With HSE06, we obtain for a La–Ta defect pair (La_Hf–Ta_Hf) in baddeleyite-type HfO₂ (charge +1, spin 1/2, about C1 symmetry, nucleus: Hf with 7 O at 2.02 to 2.23 Å, 3.12 Å from the atom with the most spin) (remark: the isotropic part lacks core polarization) an isotropic hyperfine coupling constant of ¹⁷⁷Hf of -7.72 MHz and a ¹⁷⁷Hf anisotropic hyperfine parameter b (A∥ = a + 2b) of -0.36 MHz.